First-principles data

[LDA] Sc-Ru-Al compound Sc₂Ru₃Al [#65], (0 1 0) slab, film thickness 6.6 Å: WF = 4.14 eV
[HSE12s] cadmium tin iodide (CdSn₂I₆) [#12], 2D sheet, 1 ML: computed electronic band gap = 2.65 eV
[r²SCAN] Co-Pt-Cu compound Co₃Pt₄Cu [#123], (1 1 0) slab, film thickness 5.7 Å: total magnetic moment per atom = 1.03 μB per atom
[r2SCAN+rVV10] GeSb₄Se₇ [#164]: computed largest Eg near the Fermi energy = 0.226 eV, computed occupied-unoccupied gap = 0.226 eV
[HSE06] Y3ScO6 [R-3], Ir substituting for Sc (site 1 of 2), 1 in 4: computed largest Eg near the Fermi energy = 4.289 eV, computed occupied-unoccupied gap = 4.289 eV
[M05] magnesium zinc cadmium telluride (Mg₄Zn₃CdTe₈) [#5]: computed electronic band gap = 3.67 eV
[vdW-DF] La-Pt-Cu compound La₃Pt₂Cu₄, slab cut parallel to the (001) plane, approximately 8 Å in thickness, {10-11}-oriented in the parent hexagonal frame, nickel in place of the outermost copper: WF = 2.57 eV
[TASK] Ga₃PAs₂(0 1 0) surface [#9], film thickness 5.9 Å: VBM depth below vacuum = 5.31 eV
[PET-OMat-S (machine-learned potential)] palladium nickel germanide (Pd₂NiGe₄) [#166]: V/N = 17.0 Å³/atom
[MGGAC] C₃Se₂Cl₄ [#11]: computed largest Eg near the Fermi energy = 1.968 eV, computed occupied-unoccupied gap = 1.968 eV
[r²SCAN] silver cadmium bismuth oxide (Ag₃Cd₂BiO₆) [#12]: unit-cell parameter a = 5.834 Å, cell parameter along the b axis = 10.14 Å, unit cell dimension c = 6.687 Å, density ρ = 7.523 g cm⁻³, average nearest-neighbor distance = 2.116 Å, angle between the a and c axes of the conventional cell = 107.8 deg
[HSEsol] Sc3ZrGe2C2 [P3m1], Hf substituting for Sc (site 1 of 3), 1 in 12: density of states within about 0.4 eV of the Fermi energy = 0.204 states/eV per atom
[PBEsol+DMFT] nickel lead fluoride (NiPbF₆) [#148], point defect Bi_{Pb}, 1-in-4 replacement: maximum dynamically screened moment of a d shell in the paramagnetic state = 1.904 μB, max. d-shell μ_inst = 1.930 μB
[SevenNet-l3i5 (machine-learned potential)] ScNiGa2 [Cmcm], (001) surface, 9.6 Å film: surface energy σ = 1.22 J/m^2
[HISS] Cu2CrS4 [P-42m], sheet, 3 layers: EA = 4.82 eV
[r²SCAN] CoTeI, 2D sheet: VBM depth below vacuum = 5.23 eV